Crystal	Space group	System	Theory	Remark	Result
zinc blende SiGe	-	fluorine–oxygen defect pair (F_i–O_i), an ordered alloy, charge -1, Cs symmetry, local vibrational mode: the 7th highest of 7 found about its light atoms, in a phonon gap	r2SCAN	its lab check passed, but had no case like this; the defect has a further local mode, which wasn't calculated	isotopic shift in harmonic frequency when the defect's ¹⁶O is replaced by ¹⁸O -0.4 cm-1
zinc blende CdTe	F-43m, no. 216	hydrogen in an interstitial position (H_i), charge -1, C2v symmetry, local vibrational mode: the 3rd highest of 3, a bend or wag of H across its bonds to Cd and Cd	r2SCAN	-	Δω_harm (H→D at the defect) -162.5 cm-1; harmonic isotopic frequency ratio ω_H/ω_D (D substituted for the H atom of the defect) 1.408
HfO2	Pca21	N on O's site next to Sr on Hf's site, charge 0, at a 3-fold site of O, C1 symmetry, local vibrational mode: the only one, mainly a stretch of O-N	r2SCAN	its lab check passed, but had no case like this	harmonic wavenumber shift Δν for ¹⁵N-for-¹⁴N substitution at the defect's nitrogen atom -17.9 cm-1; ¹⁶O → ¹⁸O isotope shift of the harmonic frequency for an O atom 1.40 Å from the defect N atom -25.5 cm-1
zinc-blende InP	F-43m	C on P's site next to interstitial H, charge 0, C3v symmetry, local vibrational mode: the 2nd highest of 4, a bend or wag of H across its bond to C, 2-fold degenerate	r2SCAN	-	harmonic vibrational frequency shift on substituting ¹³C for the defect's ¹²C -5.7 cm-1
α-quartz SiO2	-	boron–nitrogen defect pair (B_Si–N_O), charge +1, C1 symmetry, local vibrational mode: the 3rd highest of 3, shared by the defect's N and B, in a phonon gap	r2SCAN	its lab check passed, but had no case like this	change in harmonic wavenumber when the defect's boron-11 atom is replaced by boron-10 14.1 cm-1; harmonic wavenumber shift Δν for ¹⁵N-for-¹⁴N substitution at the defect's nitrogen atom -13.1 cm-1
β-Ga2O3	C2/m, no. 12	beryllium–hydrogen defect pair (Be_Ga–H_i), charge 0, at a 4-fold site of Ga, Cs symmetry, local vibrational mode: the highest of 3, mainly a stretch of O-H	r2SCAN	-	Δω_harm (H→D at the defect) -1001.2 cm-1; harmonic isotopic frequency ratio ω_H/ω_D (D substituted for the H atom of the defect) 1.375; ¹⁶O → ¹⁸O isotope shift of the harmonic frequency for an O atom 0.97 Å from the defect H atom -11.5 cm-1
diamond cubic Si	Fd-3m, no. 227	carbon–nickel defect pair (C_Si–Ni_i), charge 0, Cs symmetry, local vibrational mode: the 3rd highest of 3 found about its light atoms	r2SCAN	further local modes may be missing	harmonic vibrational frequency shift on substituting ¹³C for the defect's ¹²C -18.3 cm-1
β-Si3N4	P6_3/m, no. 176	magnesium–titanium defect pair (Mg_Si–Ti_Si), charge -2, C1 symmetry, local vibrational mode: the 4th highest of 4, mostly of atoms other than the defect's Mg, in a phonon gap	r2SCAN	its lab check passed, but had no case like this	²⁴Mg → ²⁶Mg isotope shift of the harmonic frequency (defect Mg atom substituted) -0.8 cm-1
α-Al2O3	R-3c, no. 167	magnesium–hydrogen defect pair (Mg_Al–H_i), charge +2, C1 symmetry, local vibrational mode: the 2nd highest of 3, a bend or wag of H across its bond to O	r2SCAN	-	Δω_harm (H→D at the defect) -337.0 cm-1; harmonic isotopic frequency ratio ω_H/ω_D (D substituted for the H atom of the defect) 1.364; ¹⁶O → ¹⁸O isotope shift of the harmonic frequency for an O atom 1.00 Å from the defect H atom -2.1 cm-1
4H-SiC	P63mc	B on Si's site next to interstitial C, 4H polytype, charge 0, Cs symmetry, local vibrational mode: the 2nd highest of 5	r2SCAN	-	change in harmonic wavenumber when the defect's boron-11 atom is replaced by boron-10 25.7 cm-1
HfZrO4	Pc	vacancy of Zr next to interstitial H, polar orthorhombic phase, Hf and Zr in alternate (001) planes, charge -1, C1 symmetry, local vibrational mode: the 3rd highest of 3, mainly a stretch of O-O	r2SCAN	its lab check passed, but had no case like this	isotopic shift in harmonic frequency when the defect's ¹⁶O is replaced by ¹⁸O -25.4 cm-1; harmonic ¹⁶O → ¹⁸O isotope shift for an O atom 1.48 Å from the defect O atom -22.4 cm-1
bixbyite In2O3	Ia-3	interstitial O, charge +1, C1 symmetry, local vibrational mode: the only one, mainly a stretch of O-O	r2SCAN	its lab check passed, but had no case like this	isotopic shift in harmonic frequency when the defect's ¹⁶O is replaced by ¹⁸O -29.4 cm-1; harmonic ¹⁶O → ¹⁸O isotope shift for an O atom 1.36 Å from the defect O atom -28.8 cm-1
BN	F-43m	interstitial N, charge -1, D2d symmetry, local vibrational mode: the highest of 2, mainly a stretch of N-N	r2SCAN	-	harmonic wavenumber shift Δν for ¹⁵N-for-¹⁴N substitution at the defect's nitrogen atom -26.4 cm-1; ¹⁴N → ¹⁵N isotope shift of the harmonic frequency for an N atom 1.31 Å from the defect N atom -26.4 cm-1
monoclinic ZrO2	P21/c	C on O's site next to Si on Zr's site, charge +4, at a 3-fold site of O, C1 symmetry, local vibrational mode: the 2nd highest of 3, mainly a stretch of O-C	r2SCAN	its lab check passed, but had no case like this	harmonic vibrational frequency shift on substituting ¹³C for the defect's ¹²C -35.2 cm-1; ¹⁶O → ¹⁸O isotope shift of the harmonic frequency for an O atom 1.30 Å from the defect C atom -22.9 cm-1
InGaZnO4	P2/m	N on O's site next to Si on Ga's site, Ga and Zn ordered in rows, charge +2, C1 symmetry, local vibrational mode: the highest of 3, shared by the defect's N and Si	r2SCAN	its lab check passed, but had no case like this	harmonic vibrational frequency shift on substituting ³⁰Si for the defect's ²⁸Si -11.6 cm-1; harmonic wavenumber shift Δν for ¹⁵N-for-¹⁴N substitution at the defect's nitrogen atom -10.1 cm-1; ¹⁶O → ¹⁸O isotope shift of the harmonic frequency for an O atom 1.65 Å from the defect Si atom -4.5 cm-1
diamond-cubic Ge	Fd-3m	B on Ge's site next to interstitial H, at the measured lattice, charge 0, C3v symmetry, local vibrational mode: the 4th highest of 4, a bend or wag of H across its bond to B, 2-fold degenerate	r2SCAN	-	Δω_harm (H→D at the defect) -133.4 cm-1; harmonic isotopic frequency ratio ω_H/ω_D (D substituted for the H atom of the defect) 1.377; change in harmonic wavenumber when the defect's boron-11 atom is replaced by boron-10 1.3 cm-1
2H-WS2	P6_3/mmc, no. 194	chlorine–nitrogen defect pair (Cl_S–N_S), 2H polytype, at the measured lattice, charge 0, C3v symmetry, local vibrational mode: the highest of 3, 2-fold degenerate	r2SCAN	-	harmonic wavenumber shift Δν for ¹⁵N-for-¹⁴N substitution at the defect's nitrogen atom -20.4 cm-1
2H-WSe2	P63/mmc	N on Se's site next to interstitial H, 2H polytype, at the measured lattice, charge 0, C3v symmetry, local vibrational mode: the highest of 5, mainly a stretch of N-H	r2SCAN	-	Δω_harm (H→D at the defect) -928.0 cm-1; harmonic isotopic frequency ratio ω_H/ω_D (D substituted for the H atom of the defect) 1.366; harmonic wavenumber shift Δν for ¹⁵N-for-¹⁴N substitution at the defect's nitrogen atom -7.9 cm-1